{"formula": "amorphous In-Ga oxide (In:Ga = 1:2)", "case": "O atom (bonded to 1 In and 2 Ga; 3.96 Å from the defect) at an O vacancy holding one H (charge +1; as H on metal; the missing O was bonded to 2 In and 2 Ga; nearest metals Ga at 1.9 Å, In at 2.1 Å, In at 2.3 Å, Ga at 2.5 Å and Ga at 3.7 Å)", "xc": "r2SCAN", "remark": "not checked against measurements; a learned potential made the glass; the structure isn't a minimum in HSE06; without the cell's charged background, about 0.2 eV higher per unit of positive charge; with the core hole its sign may differ", "O 1s BE shift (initial state only) vs. mean O BE of the defect-free film [eV]": 0.05, "O 1s BE shift (initial state only, same atom, defective minus pristine) [eV]": 0.43}
{"formula": "amorphous 4:2:3 indium-gallium-zinc oxide", "case": "O atom (bonded to 2 In and 1 Ga; to 2 In, 1 Ga and 1 Zn without the defect; 2.71 Å from the defect) at interstitial H (charge -1; as H on metal; nearest metals Zn at 1.6 Å, In at 2.0 Å, Zn at 2.7 Å, Zn at 2.8 Å and Zn at 3.1 Å)", "xc": "r2SCAN", "remark": "not checked against measurements; a learned potential made the glass; usually not the lowest form at this charge; includes a lasting rearrangement of the glass; without the cell's charged background, about 0.2 eV higher per unit of positive charge; with the core hole its sign may differ", "O 1s BE shift (initial state only) vs. mean O BE of the defect-free film [eV]": 0.07, "O 1s BE shift (initial state only, same atom, defective minus pristine) [eV]": -0.20}